DFT results

Sc5MnCu4 in P4/mmm
functional: MACE-MPA-0 (machine-learned potential)
incompressibility: 67 GPa

Mg3PdZn in C2/m
functional: PET-OMat-S (machine-learned potential)
incompressibility: 57 GPa

Sc5Ti3As8 in Cm
functional: PET-MAD-S 1.6 (machine-learned potential)
incompressibility: 91 GPa

Zn8SeTe7 in Pmm2
functional: r²SCAN
incompressibility: 51 GPa